First-principles data

4H-SiC (space group P63mc, hexagonal), pair made of an oxygen-on-carbon substitution and a nitrogen-on-carbon substitution (O_C–N_C), 4H, charge state 0, S = 1/2, hexagonal and quasi-cubic C sites, approximately Cs symmetry by HSE06 hybrid DFT (remark: this charge is never the stable one) -> net unpaired spin on all carbon atoms combined 0.16 electrons, net unpaired spin on all nitrogen atoms combined 0.08 electrons, net unpaired spin on all oxygen atoms combined 0.09 electrons, net unpaired spin on all silicon atoms combined 0.67 electrons
quartz (SiO2) (space group P3221, trigonal), carbon-on-oxygen substitution (C_O), charge state 0, total spin 1, approximate point group C1 by r2SCAN on HSE06 geometries -> net unpaired spin on all carbon atoms combined 1.70 electrons, net unpaired spin on all oxygen atoms combined 0.22 electrons, net unpaired spin on all silicon atoms combined 0.08 electrons